Simulation summary

Hf-Sn compound Hf3Sn (space group Pm-3n, no. 223) | GGA-PBEsol | density of states N(E) averaged over approximately EF ± 0.4 eV: 1.101 states/eV per atom
HfScTi2P2 (hafnium scandium titanium phosphide) (space group P4mm, no. 99) | GAM | density of states N(E) averaged over approximately EF ± 0.4 eV: 0.563 states/eV per atom | mixing enthalpy with respect to P4/nmm ScTiP and P4/nmm HfTiP: 1.985 meV/atom
Al2BiAsTe4 (space group P2/m, no. 10) | LDA | density of states N(E) averaged over approximately EF ± 0.4 eV: 0.476 states/eV per atom
Co4Ni4AsP3 (space group I4mm, no. 107), at 5 GPa | HSE | density of states N(E) averaged over approximately EF ± 0.4 eV: 0.188 states/eV per atom
fluorite-type CuAl2 | r2SCAN+SOC | density of states N(E) averaged over approximately EF ± 0.4 eV: 0.274 states/eV per atom
Ti-Ga compound TiGa2 (space group Cmmm, no. 65) | MS0 (remark: doubtful: the cells may differ in a second way, such as a distortion that only some of them made, so their differences needn't come from the stated change) | density of states N(E) averaged over approximately EF ± 0.4 eV: 0.586 states/eV per atom
VSSe (space group P3m1), on the lattice of HfSSe | LDA | density of states N(E) averaged over approximately EF ± 0.4 eV: 0.757 states/eV per atom | spin polarization near the Fermi level: -8.81 % | largest atomic spin magnetic moment: 1.071 μB
Nb2Sn (space group Fmmm) | optB88-vdW | density of states N(E) averaged over approximately EF ± 0.4 eV: 0.568 states/eV per atom
CrMo2Os6Si3 (chromium molybdenum osmium silicide) (space group Immm, no. 71), on the lattice of CrMo2Fe6Si3 | LDA | density of states N(E) averaged over approximately EF ± 0.4 eV: 0.634 states/eV per atom | spin polarization near the Fermi level: 10.66 % | largest atomic spin magnetic moment: 1.216 μB
YScB4 (space group Pmma), 2 + 2 superlattice | r²SCAN | density of states N(E) averaged over approximately EF ± 0.4 eV: 0.297 states/eV per atom
Y2ScRh3Ni3In3 (space group Imm2, no. 44), +0.5% biaxial strain in the (010) plane | GGA-PBEsol | density of states N(E) averaged over approximately EF ± 0.4 eV: 0.662 states/eV per atom | ΔE vs. the undeformed cell: 0.500 meV/atom | mean in-plane normal stress in the tension-positive convention: 0.970 GPa
SrNiSi3 (space group Fmm2) | HSE | density of states N(E) averaged over approximately EF ± 0.4 eV: 0.253 states/eV per atom
Ba-Ca-Ag-Sn compound BaCaAg4Sn4 (space group Cmmm, no. 65) | r2SCAN+SOC | density of states N(E) averaged over approximately EF ± 0.4 eV: 0.349 states/eV per atom
Sc-Ni compound ScNi (space group R-3m, no. 166) | GGA-PBEsol | density of states N(E) averaged over approximately EF ± 0.4 eV: 0.695 states/eV per atom | Voigt–Reuss–Hill shear modulus: 50.29 GPa | VRH Young's modulus: 132.3 GPa | elastic stiffness constant C11: 187.9 GPa | elastic stiffness constant C12: 86.07 GPa | elastic stiffness constant C13: 84.98 GPa
Li-Cu-Ni compound Li2CuNi5 (space group I4/mmm, no. 139) | GGA-PBEsol | density of states N(E) averaged over approximately EF ± 0.4 eV: 1.250 states/eV per atom | spin polarization near the Fermi level: -24.97 % | Voigt–Reuss–Hill shear modulus: 57.83 GPa | VRH Young's modulus: 152.9 GPa | highest zone-center phonon frequency of the computed cell: 489.3 cm-1 | largest atomic spin magnetic moment: 0.302 μB
TaNb2 (space group P4/mmm) | vdW-DF2 | density of states N(E) averaged over approximately EF ± 0.4 eV: 1.416 states/eV per atom